Task: estimate the LDA result for C1 Hf3 N2 Zr1 [R3m, #160] (+4.5% uniaxial deformation along [11-20], cell otherwise fixed).
Answer: density of states within about 0.2 eV of the Fermi energy 0.487 states/eV per atom

Task: estimate the r2SCAN result for Cu6 Ga1 Sb1 [Pmm2, #25].
Answer: density of states within about 0.2 eV of the Fermi energy 0.259 states/eV per atom

Task: estimate the LDA result for CoNi4Cu3 [Cmmm].
Answer: density of states within about 0.2 eV of the Fermi energy 1.102 states/eV per atom, spin polarisation in the vicinity of the Fermi level -62.71 % and maximum atom-resolved spin moment 1.643 μB

Task: estimate the HSE06 result for Pt [R-3m, #166].
Answer: density of states within about 0.2 eV of the Fermi energy 1.103 states/eV per atom and average band velocity magnitude at E$_{F}$ 5.817 10⁵ m/s

Q: What does r2SCAN give for Pt4 Sc5 Zn1 [P4/mmm, #123]?
A: The density of states within about 0.2 eV of the Fermi energy is 0.511 states/eV per atom.

Task: estimate the r2SCAN result for V3Cr3Ge2 [R32].
Answer: density of states within about 0.2 eV of the Fermi energy 0.468 states/eV per atom

Task: estimate the PBEsol result for Pb7Si [P-4m2] (remark: doubtful).
Answer: density of states within about 0.2 eV of the Fermi energy 0.300 states/eV per atom

Q: What does PBEsol give for As1 Te1 [Fm-3m, #225] (+2.4% shear deformation between [001] and [110])?
A: The density of states within about 0.2 eV of the Fermi energy is 0.497 states/eV per atom and the average band velocity magnitude at E$_{F}$ is 15.71 10⁵ m/s.

Task: estimate the vdW-DF-cx result for Cu1 In4 Ni5 [P4/mmm, #123].
Answer: density of states within about 0.2 eV of the Fermi energy 0.498 states/eV per atom

Q: What does r2SCAN give for VPt [P4/mmm]?
A: The density of states within about 0.2 eV of the Fermi energy is 0.623 states/eV per atom and the average band velocity magnitude at E$_{F}$ is 4.893 10⁵ m/s.

Q: What does r²SCAN+D3(BJ) give for Sr3BiO6 [R-3] (remark: doubtful: the average over energy may be far from the value at the Fermi level itself, and can even change the other way)?
A: The density of states within about 0.2 eV of the Fermi energy is 1.183 states/eV per atom.

Task: estimate the PBEsol result for VPSe [Immm].
Answer: density of states within about 0.2 eV of the Fermi energy 0.786 states/eV per atom, spin polarisation in the vicinity of the Fermi level 14.72 % and maximum atom-resolved spin moment 0.299 μB

Task: estimate the LDA (VWN) result for Fe5 In1 Mn2 [I4/mmm, #139].
Answer: density of states within about 0.2 eV of the Fermi energy 1.370 states/eV per atom, spin polarisation in the vicinity of the Fermi level 19.74 % and maximum atom-resolved spin moment 2.496 μB

Task: estimate the PBEsol result for Nb3AlN [Cmcm] (on the lattice of Nb3GaN).
Answer: density of states within about 0.2 eV of the Fermi energy 0.532 states/eV per atom, VRH shear modulus G 104.6 GPa, aggregate Young's modulus Y (VRH) 271.0 GPa, Poisson's ratio (Voigt–Reuss–Hill average) 0.295, longitudinal wave velocity of the polycrystalline aggregate 6.952 km s⁻¹ and polycrystalline transverse sound velocity 3.745 km s⁻¹

Task: estimate the vdW-DF-C09 result for Ga4N2PSb [R3m].
Answer: density of states within about 0.2 eV of the Fermi energy 0.181 states/eV per atom

Q: What does PBEsol give for Te4 Ti5 [I4/m, #87] ((100) in-plane biaxial strain of -0.8%)?
A: The density of states within about 0.2 eV of the Fermi energy is 0.737 states/eV per atom, the E(ε) − E(0) is 1.128 meV atom⁻¹ and the average in-plane stress (σ$_{xx}$ + σ$_{yy}$)/2 (tensile > 0) is -0.962 GPa.

Q: What does OFR2 give for Cu3 Se2 [R32, #155]?
A: The density of states within about 0.2 eV of the Fermi energy is 0.890 states/eV per atom.

Q: What does r2SCAN give for As1 Ni5 Tl1 [P4/mmm, #123]?
A: The density of states within about 0.2 eV of the Fermi energy is 0.236 states/eV per atom.

Q: What does SG4 give for Al1 C2 Hf4 Se1 [P-6m2, #187]?
A: The density of states within about 0.2 eV of the Fermi energy is 0.193 states/eV per atom.

Task: estimate the r²SCAN+rVV10 result for ordered AgSbSe$_{0.5}$S$_{2.5}$ [Cm, #8] (external pressure of 3 GPa) (remark: doubtful: the average over energy may be far from the value at the Fermi level itself, and can even change the other way).
Answer: density of states within about 0.2 eV of the Fermi energy 0.487 states/eV per atom

Task: estimate the WC result for A15 V$_{3}$Pd [Pm-3n, #223].
Answer: density of states within about 0.2 eV of the Fermi energy 1.621 states/eV per atom

Q: What does r2SCAN give for ordered Zr$_{0.5}$Ti$_{0.5}$SnSe [P4mm, #99] (external pressure of 2 GPa)?
A: The density of states within about 0.2 eV of the Fermi energy is 0.364 states/eV per atom.

Q: What does LDA give for Ru4 V5 W1 [P4/mmm, #123]?
A: The density of states within about 0.2 eV of the Fermi energy is 1.258 states/eV per atom.

Q: What does HSE06 give for Cr1 Fe1 P2 Sr1 [I-4m2, #119]?
A: The density of states within about 0.2 eV of the Fermi energy is 0.291 states/eV per atom, the spin polarisation in the vicinity of the Fermi level is -13.06 % and the maximum atom-resolved spin moment is 2.753 μB.